r2SCAN meta-GGA predicts that Mg2SbPO6 (Cmcm, no. 63) has a heat of formation of -2.6 eV/atom.
TM predicts that PdCo4Fe2 (R3m, no. 160) (remark: doubtful: it includes the strain energy of another functional's geometry) has a heat of formation of 0.1 eV/atom.
r2SCAN meta-GGA gives BiAc2Li4Na2Sb3 (Cm, no. 8) a heat of formation of -1.0 eV/atom.
HSE06 hybrid DFT predicts that InNiAu2 (I4/mmm, no. 139) has a heat of formation of -0.1 eV/atom.
GGA-PBEsol gives SmTeF (P4/nmm, no. 129) a heat of formation of -2.5 eV/atom.
DFT-LDA gives NiRh4Hf3 (P4/mmm, no. 123) (remark: doubtful: it includes the strain energy of another functional's geometry) a heat of formation of -0.7 eV/atom.
r2SCAN meta-GGA gives PtK4P2 (R-3m, no. 166) a heat of formation of -0.5 eV/atom.
HSE06 hybrid DFT predicts that SnNiAu2 (P4/nmm, no. 129) (remark: doubtful: it relaxed to a cell whose proportions differ from the given one's by over 8%) has a heat of formation of -0.1 eV/atom.
r2SCAN+D3(BJ) predicts that AlTeF (P-1, no. 2) has a heat of formation of -1.8 eV/atom.
r2SCAN+rVV10 gives RuCuBr6 (C2/m, no. 12) a heat of formation of -0.6 eV/atom.
r2SCAN meta-GGA gives PbCsIBr2 (Cmc21, no. 36) a heat of formation of -1.5 eV/atom.
MS-PBEl predicts that Cu2Pd2In3Sn (Pmm2) (remark: doubtful: it includes the strain energy of another functional's geometry) has a heat of formation of -0.2 eV/atom.